Computed values

Crystal & Symmetry & Functional & Result \\
\hline
ordered In$_{0.4}$Ga$_{0.6}$P & R3m & r²SCAN & cell volume per atom 22.4 A^3/atom \\
HgSr$_{2}$O$_{3}$ & I4/mmm & SevenNet-l3i5+D3(BJ) (machine-learned potential) & bulk modulus 89 GPa \\